When a surface O atom (bonded to H and Si, and to Hf of the adsorbate; level with the adsorbate-free surface's top heavy atom) beside the adsorbed product of the step O-Hf(OiPr)3* + H2O → O-Hf(OH)(OiPr)2* + iPrOH (earlier: Hf(OiPr)4 monomer binds at O-H and loses OiPr as iPrOH) on α-cristobalite SiO2(101) with 4.9 single silanols per nm² (coverage 0.61 per nm²) is calculated with r2SCAN ΔSCF on r2SCAN+rVV10 geometries (remark: its lab check passed, but had no case like this; the product may have lower forms), the core-level O 1s binding energy (from the vacuum level of the adsorbate-free surface, calibrated to one measured line) is 539.42 eV, the core-level O 1s binding-energy shift (relative to the substrate's own line) is 1.44 eV, the initial-state part of the O 1s shift (relative to the substrate's own line) is 1.21 eV and the final-state (screening) part of the O 1s shift (relative to the substrate's own line) is 0.23 eV.
When an O atom (bonded to Os; one of 4 alike) of gaseous osmium tetroxide (OsO4) (isolated molecule) is calculated with RPBE ΔSCF on r2SCAN+rVV10 geometries (remark: its lab check passed, but lacked some of these elements), the core-level O 1s binding energy (from the vacuum level, calibrated to one measured line) is 539.21 eV and the core-level O 1s binding-energy shift (relative to O bonded to 2 H in gaseous H2O) is -0.69 eV.
We ran HSE06 ΔSCF on r2SCAN+rVV10 geometries on a surface O atom (bonded to 5 Mg, and to In of the adsorbate; 0.2 Å above the adsorbate-free surface's top heavy atom) beside intact adsorbed InMe3 on clean MgO(100) surface (surface coverage 0.71 nm⁻²) (remark: its lab check passed, but had no case like this) and found that its core-level O 1s binding energy (from the vacuum level of the adsorbate-free surface, calibrated to one measured line) is 534.04 eV and its core-level O 1s binding-energy shift (relative to the substrate's own line) is 0.35 eV.
When an O atom (in C4O4W; bonded to C; O-C 1.15 Å; one of 3 alike) of reacted W(CO)6 (split into C4O4W (on Ir and O) and 2 × CO (on Ir)) on Ir(111) with one fcc-bound O atom per four top-layer Ir atoms (2×2 periodicity) (surface coverage 0.98 nm⁻²) is calculated with PBEsol ΔSCF on r2SCAN+rVV10 geometries (remark: its lab check passed, but had no case like this; other products may be lower), the core-level O 1s binding energy (from the Fermi level, calibrated to one measured line) is 531.81 eV.
We ran PBEsol ΔSCF on r2SCAN+rVV10 geometries on an O atom (bonded to S) of intact adsorbed MeSO3H on Ru(0001), with a quarter layer of O in hcp hollows (2×2) (coverage 0.99 per nm²) (remark: its lab check passed, but had no case like this; at best metastable, as a reacted form is lower) and found that its core-level O 1s binding energy (from the Fermi level, calibrated to one measured line) is 531.99 eV.
When a surface O atom (bonded to 3 Ti; accepting an H bond from N; 0.1 Å below the adsorbate-free surface's top heavy atom) beside reacted BuNH2 (turned into C4H12N (with H from the slab, with no bond to the surface)) on (111)-oriented TiN with O on every N site of the next growth layer and H attached to one of every three such O atoms (surface coverage 1.08 nm⁻²) is calculated with RPBE ΔSCF on r2SCAN+rVV10 geometries (remark: its lab check passed, but had no case like this; an idealized termination; other products may be lower; the hole is probably overscreened in this small cell), the core-level O 1s binding energy (from the Fermi level, calibrated to one measured line) is 530.28 eV.
We ran HSE06 ΔSCF on r2SCAN+rVV10 geometries on an O atom (bonded to C and Ge; O-C 1.41 Å, O-Ge 1.88 Å) of gaseous bis(1-dimethylamino-2-methyl-2-propoxo)germanium (Ge(dmamp)2) (molecule in vacuo) and found that its core-level O 1s binding energy (from the vacuum level, calibrated to one measured line) is 535.52 eV and its core-level O 1s binding-energy shift (relative to O bonded to 2 H in gaseous H2O) is -4.38 eV.
We ran r2SCAN ΔSCF on r2SCAN+rVV10 geometries on a surface O atom (bonded to H and 2 Ta; 1.8 Å below the surface's top heavy atom; one of 2 alike) of amorphous Ta2O5 with 4.7 OH per nm² (remark: its lab check passed, but had no case like this; one small patch, and a learned potential made the glass; the surface is metastable, as it has a lower form) and found that its core-level O 1s binding energy (from the vacuum level, calibrated to one measured line) is 536.95 eV, its core-level O 1s binding-energy shift (relative to the substrate's own line) is 1.72 eV, its initial-state part of the O 1s shift (relative to the substrate's own line) is 0.64 eV and its final-state (screening) part of the O 1s shift (relative to the substrate's own line) is 1.08 eV.
We ran RPBE ΔSCF on r2SCAN+rVV10 geometries on an O atom (bonded to C; one of 3 alike) of gaseous tricarbonyl(2,3-dimethylbutadiene)ruthenium (Ru(dmbd)(CO)3) (isolated molecule) (remark: its lab check passed, but lacked some of these elements) and found that its core-level O 1s binding energy (from the vacuum level, calibrated to one measured line) is 538.99 eV and its core-level O 1s binding-energy shift (relative to O bonded to 2 H in gaseous H2O) is -0.91 eV.
When a surface O atom (bonded to H and Hf; accepting an H bond from O; level with the surface's top heavy atom; one of 3 alike) of hydroxyl-covered monoclinic HfO2(-111) with OH densities of 2.3 nm⁻² (terminal) and 2.3 nm⁻² (bridging) is calculated with HSE06 ΔSCF on r2SCAN+rVV10 geometries (remark: its lab check passed, but had no case like this), the core-level O 1s binding energy (from the vacuum level, calibrated to one measured line) is 535.93 eV and the core-level O 1s binding-energy shift (relative to the substrate's own line) is 0.73 eV.
When an O atom (bonded to S; one of 2 alike) of gaseous sulfuryl chloride (SO2Cl2) (molecule in vacuo) is calculated with RPBE ΔSCF on r2SCAN+rVV10 geometries, the core-level O 1s binding energy (from the vacuum level, calibrated to one measured line) is 539.35 eV and the core-level O 1s binding-energy shift (relative to O bonded to 2 H in gaseous H2O) is -0.55 eV.
When an O atom (in O2; bonded to O, and to Si of the surface; one of 2 alike) of reacted O2 (inserted into a surface Si-Si bond) on Si0.5Ge0.5(100)-(2×1), with one H on each dimer atom (coverage 0.82 per nm²) is calculated with r2SCAN ΔSCF on r2SCAN+rVV10 geometries (remark: one random arrangement of the alloy; other products may be lower; less sure, as electrons probably drifted into a level that the hole pulls down), the core-level O 1s binding energy (from the vacuum level of the adsorbate-free surface, calibrated to one measured line) is 536.31 eV.
We ran RPBE ΔSCF on r2SCAN+rVV10 geometries on an O atom (bonded to 3 Mo of the surface) of reacted N2O (split into N2 (on Mo) and O (on Mo)) on Mo(110), with half a layer of O in threefold hollows (2×1) (coverage 0.89 per nm²) (remark: other products may be lower) and found that its core-level O 1s binding energy (from the Fermi level, calibrated to one measured line) is 530.13 eV.
We ran PBEsol ΔSCF on r2SCAN+rVV10 geometries on a surface O atom (bonded to Si; accepting 2 H bonds from O; level with the adsorbate-free surface's top heavy atom) beside reacted 1,3-dimethylimidazol-2-ylidene (turned into C5H9N2 (with H from the slab, with no bond to the surface)) on 4H-SiC(0001) surface whose top silicon atoms each carry one chemisorbed OH (surface coverage 1.02 nm⁻²) (remark: an idealized termination; other products may be lower) and found that its core-level O 1s binding energy (from the vacuum level of the adsorbate-free surface, calibrated to one measured line) is 534.14 eV.
We ran RPBE ΔSCF on r2SCAN+rVV10 geometries on an O atom (in C2H3O; bonded to C, and to 3 Ta of the surface) of reacted acetic acid (split into C2H3O (on Ta) and OH (on Ta)) on bare Ta(110) (coverage 0.81 per nm²) (remark: other products may be lower) and found that its core-level O 1s binding energy (from the Fermi level, calibrated to one measured line) is 532.07 eV.
We ran PBEsol ΔSCF on r2SCAN geometries on an O atom (bonded to 4 Hf at 2.10 to 2.22 Å; 3.2 Å from the defect's centre; 4.3 Å into the monoclinic HfO2(010) from the electrode's outer plane) at interstitial O (1.5 Å into the monoclinic HfO2(010) from the electrode's outer plane) in a stack of W(110)/m-HfO2(010)/W(110) (+5.6 O/nm²) (remark: atoms' shifts narrowly missed their lab check; one small model of the interface; the oxide's binding energies are probably too high) and found that its core-level O 1s binding energy (from the Fermi level, calibrated to one measured line) is 531.56 eV.
When a surface O atom (bonded to 5 Al; 2.2 Å below the adsorbate-free surface's top heavy atom; one of 2 alike) beside reacted ZrCp(NMe2)3 (split into C6H18N3Zr (on Al and O) and C5H5 (on Al)) on clean α-Al2O3(0001) (surface coverage 0.73 nm⁻²) is calculated with HSE06 ΔSCF on r2SCAN+rVV10 geometries (remark: its lab check passed, but had no case like this; other products may be lower), the core-level O 1s binding energy (from the vacuum level of the adsorbate-free surface, calibrated to one measured line) is 535.52 eV and the core-level O 1s binding-energy shift (relative to the substrate's own line) is 0.28 eV.
We ran PBEsol ΔSCF on r2SCAN+rVV10 geometries on an O atom (in C7H6O; bonded to C, and to Si of the surface) of reacted benzaldehyde (inserted into a surface Si-Si bond) on dimerized Si(100) (2×1) with a monolayer of Cl, one on each dimer atom (surface coverage 0.85 nm⁻²) (remark: its lab check passed, but had no case like this; other products may be lower) and found that its core-level O 1s binding energy (from the vacuum level of the adsorbate-free surface, calibrated to one measured line) is 537.33 eV.
When fluorinated anatase TiO2(001), with 4.7 terminal F per nm² is calculated with HSE06 ΔSCF on r2SCAN+rVV10 geometries (remark: its lab check passed, but had no case like this; the real surface's full reconstruction is left out), the core-level O 1s binding energy (interior line, about 5 Å deep, from the vacuum level, calibrated to one measured line) is 536.75 eV.
When an O atom (in CHO2; bonded to C, and to Al and Ru of the surface) of reacted HCOOH (split into CHO2 (on Al and Ru) and H (on Ru)) on clean RuAl(110) surface (surface coverage 1.00 nm⁻²) is calculated with RPBE ΔSCF on r2SCAN+rVV10 geometries (remark: its lab check passed, but had no case like this; other products may be lower), the core-level O 1s binding energy (from the Fermi level, calibrated to one measured line) is 531.30 eV.
When a surface O atom (bonded to Zn, and to Zr of the adsorbate; 0.5 Å above the adsorbate-free surface's top heavy atom) beside the adsorbed product of the step O-H* + ZrCl4 → O-ZrCl3* + HCl on hydroxylated wurtzite ZnO(0001), with 5.6 bridging OH per nm² (coverage 0.92 per nm²) is calculated with r2SCAN ΔSCF on r2SCAN+rVV10 geometries (remark: its lab check passed, but had no case like this; the slab has an unscreened polarization field; the slab's own field lowers the top's lines by roughly 0.2 eV against the substrate's; the product may have lower forms), the core-level O 1s binding energy (from the vacuum level of the adsorbate-free surface, calibrated to one measured line) is 532.85 eV, the core-level O 1s binding-energy shift (relative to the substrate's own line) is -0.43 eV and the initial-state part of the O 1s shift (relative to the substrate's own line) is -0.61 eV.
When the mean line of the regular O atoms inside the amorphous HfO2 in a stack of amorphous HfO2 on amorphous In2O3 is calculated with PBEsol ΔSCF on HSE06 geometries (remark: one small model of the interface; includes this model's interface dipole), the core-level O 1s binding energy (from the valence band maximum of amorphous In2O3, calibrated to one measured line) is 528.74 eV.
We ran r2SCAN ΔSCF on r2SCAN+rVV10 geometries on a surface O atom (bonded to H and Ga; accepting an H bond from O; 0.4 Å below the surface's top heavy atom) of amorphous InGaZnO4 with 6.9 OH per nm² (remark: its lab check passed, but had no case like this; one small patch, and a learned potential made the glass; the surface is metastable, as it has a lower form) and found that its core-level O 1s binding energy (from the vacuum level, calibrated to one measured line) is 536.46 eV, its core-level O 1s binding-energy shift (relative to the substrate's own line) is 1.92 eV, its initial-state part of the O 1s shift (relative to the substrate's own line) is 0.33 eV and its final-state (screening) part of the O 1s shift (relative to the substrate's own line) is 1.59 eV.
When an O atom (bonded to 1 Al at 1.82 Å and 3 W at 2.19 to 2.28 Å; 1.5 Å outside the electrode's outer plane) in a stack of amorphous Al2O3 sandwiched between two W(110) electrodes is calculated with r2SCAN ΔSCF (remark: atoms' shifts narrowly missed their lab check; one small model of the interface; the stack has a lower, rebuilt form; the oxide's binding energies are probably too high), the core-level O 1s binding energy (from the Fermi level, calibrated to one measured line) is 531.43 eV.